Simulation summary

Formula & Symmetry & Method & Remark & Result & measured \\
\hline
interface of In₀.₂₅Ga₀.₇₅As₀.₃₁₂₅P₀.₆₈₇₅ with In₀.₂₅Al₀.₆₈₇₅Ga₀.₀₆₂₅P on GaAs(001) & - & HSE06 with spin–orbit coupling & - & electron barrier from the first layer into the second -0.178 eV; hole barrier from the first layer into the second 0.510 eV; calculated first layer's gap 1.71 eV; calculated second layer's gap 2.04 eV & - \\
rock-salt NaI(100)/trigonal CaMg₂As₂(0001) interface & - & r²SCAN+rVV10 with HSE06 band edges & - & valence offset (film less substrate) -2.60 eV; conduction offset (film less substrate) 0.0272 eV & - \\
tetragonal TiAlN₂(001) [rock salt (100)] on rock-salt MgO(100) & - & r²SCAN+rVV10 & - & shortest distance across 2.06 Å; interface dipole 2.36 eV & - \\
interface of In₀.₅₆₂₅Al₀.₀₆₂₅Ga₀.₃₇₅As with Al₀.₉₃₇₅In₀.₀₆₂₅As on InP(001) & - & HSE06 with spin–orbit coupling & - & electron barrier from the first layer into the second 0.643 eV; hole barrier from the first layer into the second 0.325 eV; calculated first layer's gap 0.691 eV; calculated second layer's gap 1.66 eV & - \\
MoSeTe/PdSe₂ vdW heterojunction & - & r²SCAN+rVV10 with HSE06 band edges & this method failed a lab check: barrier for holes & hole barrier from the lower sheet into the upper -0.862 eV & - \\
interface of Ge with Al₀.₅Ga₀.₅As₀.₅P₀.₅ on GaAs(110) & - & HSE06 with spin–orbit coupling & this method failed a lab check: barrier for electrons & electron barrier from the first layer into the second 0.204 eV & - \\
Au(001)/Sr₂TiO₄(001) (K2NiF4 structure) & - & r²SCAN+rVV10 with HSE06 band edges & - & electron barrier 1.66 eV & - \\
MgNb2N2 & P-3m1 & vdW-DF-cx & - & net magnetic moment 0.00 μB per atom & - \\
Pd(111)/ZrO2-terminated BaZrO₃(001) (cubic perovskite structure) & - & r²SCAN+rVV10 & - & spacing 2.30 Å & - \\
F-43m CdS(110) on Amm2 BaTiO3(010) & - & r²SCAN+rVV10 with HSE06 band edges & - & valence offset (film less substrate) 1.35 eV; conduction offset (film less substrate) -0.0582 eV & - \\
Ta₃C₂ & R3̄m & r2SCAN & - & shear modulus 178 GPa; Young's modulus 444 GPa & - \\
interface of Pb₀.₅Ca₀.₅GeO₃ with NaSbO₃ on LSAT(001) & - & a dielectric-dependent hybrid with spin–orbit coupling & - & hole barrier from the first layer into the second 1.88 eV; calculated first layer's gap 1.82 eV; calculated second layer's gap 3.63 eV & - \\
orthorhombic PbO(100) on monoclinic Nb₂O₅(100) & - & r²SCAN+rVV10 & - & work of separation 0.369 J/m²; shortest distance across 3.06 Å; interface dipole 0.0455 eV & - \\
4H-SiC covered by a-Be₂Y₂O₅ & - & dielectric-dependent PBE0 & a learned potential made the glass & calculated insulator gap 6.58 eV & - \\
Fm-3m BaO(100) on I41/amd TiO2(112) & - & r²SCAN+rVV10 & - & work of separation 0.629 J/m²; shortest distance across 2.79 Å; interface dipole -1.91 eV & - \\
4H-SiC covered by a-La₀.₆Zr₀.₄O₁.₇ & - & r²SCAN with hybrid band edges & a learned potential made the glass; this method failed a lab check: barrier for electrons & electron barrier 0.331 eV & - \\
cubic BaSe(100)/half-Heusler YPtSb(100) interface & - & r²SCAN+rVV10 with HSE06 band edges & - & valence offset (film less substrate) -2.65 eV; conduction offset (film less substrate) -0.629 eV & - \\
P-3m1 MgI2(0001) on R-3m GaGeTe(0001), fit 2 & - & r²SCAN+rVV10 with HSE06 band edges & - & valence offset (film less substrate) -2.03 eV; conduction offset (film less substrate) 1.30 eV & - \\
In0.625Al0.25Ga0.125As/In0.1875Al0.8125As0.75Sb0.25 on InP(001) & - & HSE06 with spin–orbit coupling & - & electron barrier from the first layer into the second 0.699 eV; hole barrier from the first layer into the second 0.00818 eV; calculated first layer's gap 0.924 eV; calculated second layer's gap 1.63 eV & - \\
CuZn(110)/Al₂O₃(011̄2) (corundum structure) & - & r²SCAN+rVV10 & - & spacing 2.16 Å & - \\
Heusler Co₂MnSn(100) on rhombohedral ZrCl₂(0001) & - & r²SCAN+rVV10 & - & shortest distance across 2.41 Å; interface dipole 0.731 eV & - \\
cubic SrCl₂(110)/orthorhombic ScAlO₃(100) interface & - & r²SCAN+rVV10 with HSE06 band edges & - & valence offset (film less substrate) 0.0491 eV; conduction offset (film less substrate) 0.161 eV & - \\
γ′-Cu₃Al(001) on trigonal MgCl₂(0001) & - & r²SCAN+rVV10 & this method failed a lab check: work of separation & work of separation 0.276 J/m² & - \\
Sc₅Ti₆B₁₀C₆ & P3̄m1 & r²SCAN+rVV10 & - & volume 10.1 Å³ per atom & - \\
cubic PbS(100) on tetragonal ScVO₄(110) & - & r²SCAN+rVV10 & - & work of separation 0.336 J/m²; shortest distance across 2.81 Å; interface dipole -0.666 eV & - \\
P63mc AlN(10-10) on P42/ncm AuI(001) & - & r²SCAN+rVV10 & - & work of separation 0.358 J/m²; shortest distance across 3.01 Å; interface dipole 0.307 eV & - \\
cubic MgSe(100)/orthorhombic Y₃TaO₇(010) interface & - & r²SCAN+rVV10 with HSE06 band edges & - & valence offset (film less substrate) 1.24 eV; conduction offset (film less substrate) -1.29 eV & - \\
boron carbide & P1̄ & DD-r²SCANH & - & calculated band gap 4.03 eV & B4C (rhombohedral, R-3m): band gap 2.1 eV (298 K, listed as direct) \\
tetragonal Cu₂CdGeSe₄(001) on cubic ScF₃(100) & - & r²SCAN+rVV10 & - & work of separation 0.374 J/m²; shortest distance across 2.29 Å; interface dipole -0.191 eV & - \\
anti-ThCr2Si2-type Gd₂BiO₂(103) on rock-salt MgO(100) & - & r²SCAN+rVV10 & - & shortest distance across 2.05 Å; interface dipole 0.911 eV & - \\
In0.375Ga0.625N/In0.1875Ga0.8125N on In0.375Ga0.625N(10−10) & - & HSE06 with spin–orbit coupling & - & electron barrier from the first layer into the second 0.271 eV; calculated first layer's gap 1.88 eV; calculated second layer's gap 2.16 eV & - \\
Fm-3m LiF(100) on Pbam PbZrO3(011) & - & r²SCAN+rVV10 with HSE06 band edges & - & valence offset (film less substrate) -4.09 eV; conduction offset (film less substrate) 4.22 eV & - \\